First-principles data

GGA-PBEsol gives Co on the Cu site in intermetallic Sc<sub>4</sub>Rh<sub>2</sub>AuCu (space group R-3m) (sublattice concentration 1/4) a mean density of states in a window of roughly ±0.4 eV centred on E<sub>F</sub> of 0.630 states/eV per atom.